First-principles data

BaAu₃Ge(100) surface [I4mm], d_slab = 7.1 Å | DFT-PBEsol | surface energy: 0.7 J/m2
InAl₂NP₂(100) surface [Imm2], d_slab = 9.4 Å | DFT-r2SCAN | surface energy: 1.0 J/m2
Ti₂PtNiAl₂(11-20) surface [P-6m2], d_slab = 8.7 Å | r2SCAN+rVV10 | surface energy: 2.2 J/m2
Ti₂Al₃(100) surface [I4/mmm], d_slab = 5.6 Å | PET-OMAD-S (machine-learned potential) | surface energy: 1.6 J/m2
MnCo₈(001) surface [I4/mmm], d_slab = 6.9 Å | MEAM (force field) | surface energy: 2.0 J/m2
YB4 [P4/mbm], (101) surface, 6.9 Å film | DFT-r2SCAN | surface energy: 2.4 J/m2
TiNb2Si2 [P4/mbm], (100) surface, 10.0 Å film | DFT-HSE06 (remark: doubtful: it includes the strain energy of another functional's geometry) | surface energy: 3.1 J/m2
PdIn₂(111) surface [Fm-3m], d_slab = 14.7 Å | DFT-PBEsol | surface energy: 0.9 J/m2
SrHgPb(11-20) surface [P6₃mc], d_slab = 7.5 Å | DFT-PBEsol (remark: doubtful: this method may have relaxed the cell to another structure than the given one) | surface energy: 0.7 J/m2
In₂Ga₃As₂Sb₃(100) surface [Imm2], d_slab = 6.5 Å | DFT-PBEsol | surface energy: 0.6 J/m2
CoPtF₆(10-10) surface [R-3], d_slab = 5.8 Å | DFT-r2SCAN | surface energy: 0.6 J/m2
Ta₅Mo₄(100) surface [I4/mmm], d_slab = 4.8 Å | DFT-r2SCAN | surface energy: 3.6 J/m2